{"formula": "CuZr", "sg": "No. 65", "xc": "MACE-MPA-0 (machine-learned potential)", "remark": "doubtful: it relaxed to a cell whose proportions differ from the given one's by over 8%", "volume [Å³ per atom]": 17.5}
{"formula": "C2NbV", "sg": "No. 59", "case": "2/2 superlattice", "xc": "DFT-r2SCAN", "mean distance from V to its 6 nearest neighbours [Å]": 2.134}
{"formula": "CaClSTl", "case": "nanosheet, parallel bilayer, Tl-on-Ca stacking", "xc": "DFT-HSE06", "remark": "doubtful", "electron affinity [eV]": 6.00}
{"formula": "CuNi", "sg": "No. 164", "case": "2/2 superlattice", "xc": "PBEsol+SOC", "net magnetic moment [μB per atom]": 0.18}
{"formula": "HfTe2", "sg": "P63mc", "xc": "DFT-r2SCAN", "formation energy [eV per atom]": -0.99}
{"formula": "CdPdPtSc", "sg": "No. 119", "xc": "RPA@r2SCAN", "formation energy [eV per atom]": -0.85}
{"formula": "PbS6SnTh2", "sg": "No. 6", "case": "1/1 superlattice", "xc": "MACE-MPA-0+D3(BJ) (machine-learned potential)", "formation energy [eV per atom]": -1.49}
{"formula": "CoIn4Rh", "sg": "No. 47", "case": "2/2 superlattice", "xc": "DFT-r2SCAN", "volume [Å³ per atom]": 20.3}